{"compound": "Nb2S3", "space_group": "P21/m", "method": "r2SCAN", "ρλ product along the least favorable axis [×10⁻¹⁶ Ω m²]": 213, "transport spin polarization [%]": 15}
{"compound": "Li4Be3(PO4)3I", "space_group": "P-43n", "method": "r2SCAN", "elastic modulus c11 [GPa]": 124, "elastic modulus c12 [GPa]": 49.5, "elastic modulus c44 [GPa]": 53.8}
{"compound": "RbK2Pb2F7", "space_group": "C2/m", "method": "r2SCAN + spin-orbit coupling", "spin splitting of the valence band [meV]": 0.00, "valence-band spin-splitting strength αv [eV Å]": 0.00, "energy separation of the spin-split conduction bands [meV]": 0.00, "SOC-induced spin-splitting parameter α (conduction band) [eV Å]": 0.00}
{"compound": "Ru2SnP", "space_group": "Pmmn", "method": "r2SCAN", "elastic modulus c44 [GPa]": 67.2, "elastic modulus c55 [GPa]": 73.8, "elastic modulus c66 [GPa]": 112}
{"compound": "DyPdAs", "space_group": "Pnma", "method": "r2SCAN", "Im ε_inter at ħω = 0.5 eV": 7.5, "Im ε_inter at ħω = 0.75 eV": 7.0, "Im ε_inter at ħω = 1 eV": 13, "Im ε_inter at ħω = 1.25 eV": 12, "Im ε_inter at ħω = 1.5 eV": 13, "Im ε_inter at ħω = 2 eV": 18}
{"compound": "Na3Mn2CrSe6", "space_group": "C2/m", "method": "r2SCAN", "Mn 3d orbital occupancy per atom": 5.3, "DOS-weighted average of E − EF over occupied Mn 3d states [eV]": -3.46, "Cr 3d orbital occupancy per atom": 4.7, "DOS-weighted average of E − EF over occupied Cr 3d states [eV]": -2.42, "Se 4p orbital occupancy per atom": 4.9, "DOS-weighted average of E − EF over occupied Se 4p states [eV]": -2.88}
{"compound": "YVNi2Sn2", "space_group": "Pmn21", "method": "r2SCAN", "effective mass of electrons along the crystallographic c axis [m_e]": 0.80, "a-axis electron effective mass [m_e]": 1.3, "electron effective mass along b [m_e]": 3.7}
{"compound": "RbPuSnI6", "space_group": "P312", "method": "r2SCAN+U", "m(Pu) [μ_B]": 4.93}
{"compound": "V4Si2CN", "space_group": "P-3m1", "method": "r2SCAN", "V 3d orbital occupancy per atom": 3.9, "DOS-weighted average of E − EF over occupied V 3d states [eV]": -2.91, "Si 3p orbital occupancy per atom": 2.8, "DOS-weighted average of E − EF over occupied Si 3p states [eV]": -4.20, "C 2p orbital occupancy per atom": 3.2, "DOS-weighted average of E − EF over occupied C 2p states [eV]": -4.75}
{"compound": "Rb2Zn5Sb4", "space_group": "Cmcm", "method": "r2SCAN+rVV10", "compression modulus [GPa]": 40}
{"compound": "RbPtNp2S4", "space_group": "Cmcm", "method": "r2SCAN", "average Bader volume of Rb [Å^3]": 25.6, "average Bader volume of Pt [Å^3]": 22.1, "average Bader volume of Np [Å^3]": 20.5, "average Bader volume of S [Å^3]": 27.0}
{"compound": "AgGa5", "space_group": "P4/mmm", "method": "r2SCAN", "real part ε1 of the complex permittivity for 633 nm light": -49, "imaginary permittivity ε″ at 633 nm": 25}